Simulation summary

Task: estimate the DFT (PBEsol) result for the (010) surface of Fe2GeSi [Pmn21] (16.5 Å film).
Answer: average nearest-neighbour interatomic distance 2.341 Å, film thickness t from the outermost nuclear positions 15.91 Å and minimum nearest-neighbour distance 2.256 Å

Q: What does DFT (PBE) give for a (100)-oriented orthorhombic AlNi2As surface [Pmn21] (10.6 Å slab)?
A: The average nearest-neighbour interatomic distance is 2.353 Å, the film thickness t from the outermost nuclear positions is 9.153 Å and the minimum nearest-neighbour distance is 2.313 Å.